Calculated properties

[HSE] rhombohedral K1 Lu1 Te2 [R-3m]: calculated bandgap = 2.08 eV
[r²SCAN] tetragonal As2 B3 In1 Sb2 [P-4m2]: formation energy per atom = 0.21 eV atom⁻¹
[HSE] tetragonal Cu2 Ga1 Pd1 [P4/mmm]: formation energy per atom = -0.38 eV atom⁻¹
[HSE] trigonal Li2 N2 Ti1 [P-3m1]: calculated bandgap = 1.93 eV
[HSE] InAlPSb [Pmm2], -2% biaxial strain in the (001) plane: calculated minimum direct band gap = 0.849 eV
[PET-OMAD-S (machine-learned potential)] tetragonal CZTSe [I-42m], under uniaxial strain of -0.8% in the [110] direction: frequency of the lowest Γ-point optical mode (negative values denote imaginary frequencies) = 58.77 cm^-1
[WC] CuAlSTe [Cc] (remark: doubtful: it includes the strain energy of another functional's geometry): formation energy per atom = -0.52 eV atom⁻¹
[r²SCAN] tetragonal Al1 Ca1 Pd1 Si2 [I-4m2]: formation energy per atom = -0.66 eV atom⁻¹
[PET-MAD-S 1.6+D3(BJ) (machine-learned potential)] monoclinic Hf2 S3 Se1 [Pm], under biaxial strain of -1.5% in the (100) plane: frequency of the lowest Γ-point optical mode (negative values denote imaginary frequencies) = 62.38 cm^-1
[GGA-PBEsol] Sn3Si7 [I-4m2] (remark: without LO-TO splitting): ω_max(Γ) = 461 cm^-1
[r²SCAN] HfTiRu2 [Fm-3m], +1.2% biaxial strain in the (001) plane: volume = 16.0 A^3/atom
[rev-vdW-DF2] rock-salt indium arsenide: calculated bandgap = 0.00 eV; vs measured: InAs (phase not stated): band gap 0.36 eV (typical value)